formula & case & theory & remark & mean ICOHP of the intact Zr–N back bonds before modification, for surface Zr bonded to 1 F of the added atoms [eV] & mean ICOHP per intact Zr–N back bond in the modified surface, surface Zr carrying 1 added F [eV] \\
\hline
initially unpassivated ZrN(100) with fluorine adsorbed to an areal density of 7.2 atoms/nm² & lateral cell area of 0.84 nm² & r2SCAN+rVV10 & from a provisional projection & -3.69 & -3.17 \\